HSE06 run on barium mercury phosphide Ba2HgP2 (Cmc2_1) finished: density = 5.832 g/cm3, avg. NN distance rNN = 2.865 Å, lattice parameter a = 4.469 Å, lattice constant b = 17.25 Å, unit-cell edge length c = 7.938 Å, average bond length from P to its 2 closest atoms = 2.784 Å
r²SCAN run on MgCo2O3 (Immm) (remark: not the ground state) finished: density = 5.553 g/cm3, avg. NN distance rNN = 2.099 Å, lattice parameter a = 3.032 Å, lattice constant b = 4.197 Å, unit-cell edge length c = 8.939 Å, average bond length from Co to its 4 closest atoms = 2.115 Å
r²SCAN run on In4Al2P3SbAs2 (R3) finished: density = 4.666 g/cm3, avg. NN distance rNN = 2.526 Å, lattice parameter a = 7.231 Å, unit-cell edge length c = 20.69 Å, average bond length from As to its 4 closest atoms = 2.567 Å, average bond length from Sb to its 4 closest atoms = 2.731 Å
r²SCAN run on MoW3Cr2Pd2N2 (Fmmm) finished: density = 12.80 g/cm3, avg. NN distance rNN = 2.152 Å, lattice parameter a = 7.751 Å, lattice constant b = 8.142 Å, unit-cell edge length c = 8.159 Å, average bond length from Mo to its 2 closest atoms = 2.039 Å
r²SCAN run on AlGaO3 (P61) finished: density = 3.767 g/cm3, avg. NN distance rNN = 1.810 Å, lattice parameter a = 5.622 Å, unit-cell edge length c = 13.98 Å, average bond length from Al to its 5 closest atoms = 1.849 Å
r²SCAN run on Rb2K2Mg4Bi3Sb (I4mm) finished: density = 4.401 g/cm3, avg. NN distance rNN = 3.208 Å, lattice parameter a = 6.947 Å, unit-cell edge length c = 17.12 Å, average bond length from Bi to its 4 closest atoms = 2.990 Å, average bond length from Sb to its 4 closest atoms = 2.942 Å
r²SCAN run on Hf3Pd3BiSb2 (P-62m) finished: density = 12.05 g/cm3, avg. NN distance rNN = 2.742 Å, lattice parameter a = 7.090 Å, unit-cell edge length c = 4.137 Å, average bond length from Sb to its 9 closest atoms = 2.849 Å, average bond length from Bi to its 9 closest atoms = 2.870 Å
r²SCAN run on hafnium zirconium nickel antimonide HfZrNi12Sb2 (I4/mmm) finished: density = 10.01 g/cm3, avg. NN distance rNN = 2.606 Å, lattice parameter a = 5.245 Å, unit-cell edge length c = 14.69 Å, average bond length from Hf to its 12 closest atoms = 2.613 Å, average bond length from Zr to its 12 closest atoms = 2.622 Å
r²SCAN run on manganese iridium oxide Mn2IrO4 (Cmmm) finished: density = 7.697 g/cm3, avg. NN distance rNN = 2.064 Å, lattice parameter a = 6.098 Å, lattice constant b = 8.276 Å, unit-cell edge length c = 3.130 Å, average bond length from Mn to its 6 closest atoms = 2.149 Å
r²SCAN run on W2B2C (Imm2) finished: density = 13.93 g/cm3, avg. NN distance rNN = 1.931 Å, lattice parameter a = 2.992 Å, lattice constant b = 3.136 Å, unit-cell edge length c = 10.19 Å, avg. NN distance (B) = 1.715 Å
r²SCAN run on intermetallic Nb2V3W3 (Cmmm) finished: density = 11.97 g/cm3, avg. NN distance rNN = 2.680 Å, lattice parameter a = 8.710 Å, lattice constant b = 9.007 Å, unit-cell edge length c = 3.148 Å, average bond length from V to its 8 closest atoms = 2.714 Å
PBEsol run on intermetallic Fe2PdCo6 (C2/m) finished: density = 9.463 g/cm3, avg. NN distance rNN = 2.445 Å, lattice parameter a = 7.940 Å, lattice constant b = 3.539 Å, unit-cell edge length c = 7.536 Å, conventional unit-cell parameter β = 108.7 °
PBEsol run on intermetallic FePtCo2Mn8 (Pm) (remark: doubtful) finished: density = 10.13 g/cm3, avg. NN distance rNN = 2.431 Å, lattice parameter a = 4.327 Å, lattice constant b = 5.012 Å, unit-cell edge length c = 6.110 Å, conventional unit-cell parameter β = 90.54 °
r²SCAN run on Si8C2SnGe5 (Fmm2) finished: density = 4.047 g/cm3, avg. NN distance rNN = 2.266 Å, lattice parameter a = 7.461 Å, lattice constant b = 7.491 Å, unit-cell edge length c = 21.45 Å, average bond length from Ge to its 4 closest atoms = 2.353 Å
r²SCAN run on Hf5ZrB3N2 (P1) finished: density = 11.11 g/cm3, avg. NN distance rNN = 2.289 Å, lattice parameter a = 5.726 Å, lattice constant b = 5.763 Å, unit-cell edge length c = 5.787 Å, average bond length from Zr to its 5 closest atoms = 2.362 Å
r²SCAN run on Ba2SiTe4 (Ama2) finished: density = 4.875 g/cm3, avg. NN distance rNN = 2.777 Å, lattice parameter a = 11.41 Å, lattice constant b = 11.72 Å, unit-cell edge length c = 8.289 Å, avg. NN distance (Te) = 2.534 Å [experiment: Ba2SiTe4 (monoclinic, P21/m): density = 5.22 g/cm³]